{"formula": "diffusion of the pair of substitutional C and a vacancy on Si sites along the (211) twin boundary in C11b WSi2", "xc": "r2SCAN meta-GGA", "remark": "not checked against measurements", "defect formation energy at the boundary minus that of the same defect in bulk WSi2 [eV]": -1.31}
{"formula": "anatase TiO2 with 2 Y for Ti and 1 Mo for Ti in 16 formula units", "case": "lowest arrangement found, stress-free, space group P1, the ideal anatase cell's axes a ≤ b, single domain at 0 K and fixed strain", "xc": "r²SCAN+rVV10 with PBEsol's Born charges and ε∞", "remark": "this method missed its lab check; the cell is polar, so this may be a frozen ferroelectric's response", "minimum eigenvalue of the total (electronic + ionic) dielectric tensor": 22.4, "middle eigenvalue of the static dielectric tensor": 42.9, "static dielectric constant ε_s (largest principal component)": 47.2}
{"formula": "amorphous ZnSnO3", "case": "reaction Zn-O + NH3 → Zn-NH2 + H-O of one molecule with one Zn-O bond, at one 1.91 Å bond picked as typical, with the attacked Zn bonded to 4 O, and the leaving O to 2 Zn and 1 Sn at angles of 103° and 117° to the bond", "xc": "rev-vdW-DF2 on r²SCAN+rVV10 geometries", "remark": "not checked against measurements; a learned potential made the glass; other bonds change too; the search is unsure in glasses with a metal; includes a lasting rearrangement of the glass", "reactant complex energy with respect to the isolated molecule and the empty glass [eV]": 1.99}
{"formula": "gas-phase reaction Ir(Me-amd)3 → Ir(Me-amd)2 + Me-amd", "case": "Me-amd: N,N'-dimethylacetamidinato", "xc": "a collision-limit estimate on ωB97M-V//PBE0-D3(BJ)", "remark": "not checked against measurements", "upper bound on log10(k∞/s⁻¹) at 400 °C": -0.5}
{"formula": "amorphous GaZnO_x (Ga/Zn = 1/1)", "case": "O atom (bonded to 2 Ga and 1 Zn; 3.19 Å from the defect) at an O vacancy (charge 0; the missing O was bonded to 1 Ga and 2 Zn; nearest metals Ga at 1.5 Å, Zn at 1.8 Å, Zn at 2.1 Å, Ga at 2.8 Å and Ga at 3.3 Å)", "xc": "HSE06 on r²SCAN geometries", "remark": "such values missed their lab check; a learned potential made the glass", "¹⁷O quadrupolar coupling constant C_Q [MHz]": -3.67}
{"formula": "hydroxylated α-Al2O3(1-102), with 4.1 terminal OH and 4.1 bridging OH per nm²", "case": "surface Al atom (bonded to 5 O, and to O of the adsorbate; 1.6 Å below the adsorbate-free surface's top heavy atom) beside intact adsorbed EtOH, coverage 0.82 per nm²", "xc": "PBEsol ΔSCF on r²SCAN+rVV10 geometries", "remark": "its calibration, in a metal, may not carry over", "Al 2p3/2 binding energy (referenced to the vacuum level of the adsorbate-free surface, calibrated to one measured line) [eV]": 78.93}
{"formula": "Hf_Ti-doped cubic SrTiO3 (Pm-3m) at 6.25% Ti-site occupancy (1.0×10^21 cm^-3)", "case": "periodic array of neutral dopants, at the undoped r2SCAN lattice, no spin-orbit coupling", "xc": "HSE06 on r²SCAN geometries", "remark": "this method missed its lab check; forms that distort the whole host were lower", "calculated Δ(E_C − E_V) on doping for the host-like band edges [eV]": 0.070}
{"formula": "inward diffusion of O at the Ru(10-11) surface", "case": "the most weakly bound atom of an adsorbed layer of 10.6 O atoms/nm² (7 per cell), with the others left on the surface, from its most stable site on the surface to that up to 2.15 Å deep", "xc": "r²SCAN+rVV10 + harmonic transition-state theory on rescaled rev-vdW-DF2 geometries and vibrations", "remark": "not checked against measurements", "log₁₀ rate constant (s⁻¹) at 200 °C": -15.2, "log₁₀ rate constant (s⁻¹) at 300 °C": -10.4, "log₁₀ rate constant (s⁻¹) at 400 °C": -7.0}
{"formula": "an extra C atom in amorphous Ti42C17N41", "case": "in one cell, at the most stable site, with nearby atoms C 1.41, C 1.45, Ti 2.05, Ti 2.57 Å away, without zero-point energy", "xc": "r2SCAN meta-GGA", "remark": "not checked against measurements; the glass itself settled at a site, which makes this unsure; a most stable site has a host atom moved to another place, and a lower one may have been missed; a learned potential made the glass", "solution energy per atom at the lowest-energy site, referenced to diamond [eV]": 0.08}
{"formula": "InGaZnO4", "sg": "P2/m", "case": "Ga on Zn's site next to a vacancy of In, with its cations ordered, on the In site with 6 O neighbours at a mean 2.19 Å, net spin 1 μB at charge +1 and 2 μB at charge 0, in a metastable form at charge +1", "xc": "HSE06 hybrid DFT", "remark": "may be a broken-symmetry spin state; one charge is never the lowest (negative U); the same atoms are lower as another defect; the carrier changes its orbital on the way; from an extrapolated curve; such barriers missed their lab check, and real ones can be far lower", "Marcus activation energy for hole capture by the defect in charge state 0 [eV]": 0.09}
{"formula": "acetylacetone (enol) adsorbed on GaAs(100)-(2×2), ending in As-S pairs", "case": "coverage 0.78 per nm², intact", "xc": "r²SCAN+rVV10", "energy cost of deforming the surface to its adsorbed geometry [eV]": 0.02, "adsorbate strain energy (distortion/interaction analysis) [eV]": 0.02, "interaction energy of the deformed adsorbate and surface [eV]": -0.88, "change in nonlocal dispersion energy on adsorption [eV]": -0.41}
{"formula": "α-cristobalite SiO2(101) with 4.9 Q3 silanols per nm²", "case": "etch step (*O)2(*S)SiF + HF(g) + NH3(g) → (*O)(*S)SiF2 + *OH + NH3(g) (HF breaking the Si-O back bond, with NH3 as the proton's relay; S in place of one of the site's O neighbours), 1.63 nm² cell", "xc": "HSE06-D3(BJ)//r²SCAN+rVV10", "remark": "not checked against measurements; a proton is already shared or passed in the adsorbed state", "E_ads of both molecules together before reaction (negative if bound) [eV]": -1.64}
{"formula": "AlN (aluminium nitride)", "case": "pair made of a N vacancy defect and a Mg substitutional on Al (VN–MgAl), charge -1, spin 1/2, about Cs symmetry, nucleus: N with 3 Al at 1.85 Å and 1 Mg at 2.07 Å, 4.87 Å from the atom with the most spin", "xc": "HSE06 hybrid DFT", "PAW-sphere p spin population of the atom [electrons]": 0.003}
{"formula": "amorphous In-Ga-Zn oxide (In:Ga:Zn = 4:1:1)", "case": "In atom (bonded to 5 O at 2.05 to 2.19 Å) (the higher in coupling of 2 such), defect-free, quenched sample 5", "xc": "r²SCAN with semicore states", "remark": "such values missed their lab check, which had only other elements; a learned potential made the glass", "¹¹⁵In quadrupole coupling C_Q (eQV_zz/h) [MHz]": 271}
{"formula": "layered hexagonal (held flat) AlN with Be on 8.33% of the cation sites and Ge on 8.33% of the cation sites", "case": "stress-free, one quasi-random Al40Be4Ge4N48 cell", "xc": "HSE06 on r²SCAN+rVV10 geometries", "remark": "this method missed its lab check", "calculated energy band gap (counting any defect levels) [eV]": 3.7}
{"formula": "gaseous Al(iPr)Cl2", "case": "name: dichloro(isopropyl)aluminium", "xc": "G0W0@ωB97X-D3(BJ)//ωB97X-D3(BJ)", "remark": "not checked against measurements", "binding energy of occupied level 14, counted from the highest, with levels of like energy grouped [eV]": 22.6, "binding energy of occupied level 15, counted from the highest, with levels of like energy grouped [eV]": 24.9, "binding energy of occupied level 16, counted from the highest, with levels of like energy grouped [eV]": 25.0}
{"formula": "clean RuAl(110)", "case": "ordered monolayer of the alkyne C10H18 (R-C≡CH → RCC* + ½ H2, R = octyl), 3.19 molecules per nm², 2 per cell", "xc": "rev-vdW-DF2", "remark": "not checked against measurements; r2SCAN+rVV10's magnetism here may be an artefact", "grafting energy per molecule from the vapour onto the ungrafted surface (favourable when negative) [eV]": -2.69, "areal reaction energy ΔE/A (uncoated surface and gas as reference, ΔE < 0 favorable) [eV/nm²]": -8.6, "bare-surface work function Φ_0 [eV]": 4.96}
{"formula": "reaction Ti(C6H6)2* → Ti(cyclo[CCHCHCHCHCH])(C6H6)* + H* on Si-terminated C54-TiSi2(111) precovered with 1.7 C6H6 per nm²", "case": "1.82 nm² cell", "xc": "harmonic transition-state theory on r²SCAN+rVV10//rev-vdW-DF2", "remark": "the same calculation in rev-vdW-DF2 missed its lab check on clean surfaces' barriers; the barrier may be too low, as DFT didn't follow the whole path; any barrier to entering the layer is left out; may be too fast, as any rise to the separated fragments isn't counted", "log10 of the reactive uptake coefficient at 300 °C, excluding site blocking by the layer": -0.1}
{"formula": "bare Pd(111)", "case": "Ga atom (in CH3Ga; bonded to C, and to 3 Pd of the surface) of reacted GaMe3 (split into CH3Ga (on Pd) and 2 × CH3 (on Pd)), coverage 0.95 per nm²", "xc": "RPBE ΔSCF on r²SCAN+rVV10 geometries", "remark": "its lab check passed, but had no case like this; its calibration, in a metal, may not carry over; other products may be lower", "binding energy of the Ga 2p3/2 photoemission line (zero at the Fermi level, calibrated using one measured line) [eV]": 1116.23}
{"formula": "amorphous In-Ga-Zn-O (In:Ga:Zn = 3:1:1)", "case": "O atom (bonded to 2 In and 1 Ga; 2.84 Å from the defect) at an O vacancy with one H 2.7 Å away (charge -1; as H on metal; the missing O was bonded to 2 In and 1 Ga; the metals nearest to the vacant site are In at 1.5 Å, Ga at 1.7 Å, In at 2.9 Å, Zn at 3.2 Å and In at 3.3 Å)", "xc": "HSE06 on r²SCAN geometries", "remark": "such values missed their lab check; a learned potential made the glass; metals trap two of the electrons, and in HSE06 such forms are almost never as stable as charge +1; includes a lasting rearrangement of the glass", "¹⁷O quadrupolar coupling constant C_Q [MHz]": 6.17}
{"formula": "initially clean Mo(110) with 1.2 H atoms added per nm²", "case": "recoil ejection of H from the surface, kick along the outward normal to the H atom, which has 3 H-Mo bonds to the surface and is outermost, 0.84 nm² cell at 0 K, one trajectory after a recoil of 3.258 eV", "xc": "r²SCAN molecular dynamics", "ΔE_pot(t = 2.21 fs) [eV]": 0.50, "ΔE_pot(t = 4.76 fs) [eV]": 1.47, "ΔE_pot(t = 7.48 fs) [eV]": 2.25, "ΔE_pot(t = 12.16 fs) [eV]": 2.80, "ΔE_pot(t = 18.98 fs) [eV]": 3.02}
{"formula": "2H-molybdenum(IV) telluride", "case": "Cu substitutional on Mo (CuMo), in the growth that favours it most, with chemical potentials relative to the elements of -0.14 eV for Cu and -0.92 eV for Mo", "xc": "r²SCAN+rVV10 with HSE06 band edges", "remark": "not checked against measurements", "defect formation energy of the +1 charge state for E_F at the valence band edge [eV]": 2.21, "defect formation energy of the 0 charge state for E_F at the valence band edge [eV]": 2.58, "defect formation energy of the -1 charge state for E_F at the valence band edge [eV]": 3.32, "defect formation energy of the -2 charge state for E_F at the valence band edge [eV]": 4.17, "E_form (E_F at midgap) [eV]": 2.58}
{"formula": "HfO2", "sg": "Pca21", "case": "Mg on Hf's site, charge -1, spin 1/2, about C1 symmetry, nucleus: O with 1 Mg at 2.11 Å and 2 Hf at 2.24 to 2.26 Å, with the most spin", "xc": "HSE06 hybrid DFT", "remark": "this charge is never the stable one; the electron may be partly the host's own", "isotropic part of the ¹⁷O hyperfine tensor [MHz]": -47.5, "axial component of the ¹⁷O hyperfine tensor, (A∥ − A_iso)/2 [MHz]": -126, "¹⁷O quadrupole coupling constant [MHz]": -14.5, "asymmetry parameter of the electric-field-gradient (EFG) tensor": 0.07, "atomic spin population (Voronoi partitioning) [electrons]": 0.851, "s-orbital spin population in the atom's PAW sphere [electrons]": 0.012}
{"formula": "bixbyite diindium trioxide", "case": "pair made of a N substitutional on O and an Al substitutional on In (NO–AlIn), charge +2, spin 1/2, on the In site with 6 O at a mean 2.19 Å, about C1 symmetry", "xc": "HSE06 hybrid DFT", "net spin magnetization summed over all Al sites [electrons]": 0.00, "net spin magnetization summed over all In sites [electrons]": 0.02, "net spin magnetization summed over all N sites [electrons]": 0.71, "net spin magnetization summed over all O sites [electrons]": 0.26}